Computed values

Task: estimate the HSE06+D3 result for Cs2LiGaAs2 in Ibam.
Answer: calculated band gap 1.71 eV

Task: estimate the r2SCAN result for Lu2Ni2O7 in Fd-3m.
Answer: calculated band gap 0.78 eV

Q: What does HSE06 give for V₃Se₃I in P3m1?
A: The calculated band gap is 1.43 eV.

Q: What does DD-RSH-CAM give for Dy₄Cu₆S₉ in P-3m1 (remark: 4f levels left out)?
A: The calculated band gap is 2.60 eV.

Task: estimate the HSE06 result for FePSe in P2₁/c.
Answer: calculated band gap 0.95 eV

Q: What does HSE06 give for Ba₁₀In₁₂OSe₉ in Cm?
A: The calculated band gap is 0.00 eV.

Task: estimate the HSE06 result for La2Pd2O7 in Fd-3m.
Answer: calculated band gap 2.04 eV

Task: estimate the HSE06 result for YIn₂SbO₇ in Cmcm.
Answer: calculated band gap 3.32 eV

Task: estimate the r2SCANh result for Ga₂₃Sn₆IrO₄₈ in Cm.
Answer: calculated band gap 1.81 eV

Q: What does HSE06 give for WSi₂P₂ in P6₃/mmc?
A: The calculated band gap is 0.56 eV.

Q: What does HSE06 give for Cs₁₈Br₁₉ in P2/m?
A: The calculated band gap is 3.15 eV.

Q: What does HSE06 give for LaAgO₃ in Pbcm?
A: The calculated band gap is 2.74 eV.